DFT results

* near-interface Nb_Hf in an a-HfO2/a-SiO2 stack, 0.2 Å into the amorphous HfO2 from interface 2, at a site bonded to 7 O: HSE06 (remark: one site in one model; this method missed its lab check) isotropic 93Nb hyperfine splitting constant of the atom bearing the most spin density, in the -4 charge state -110.2 MHz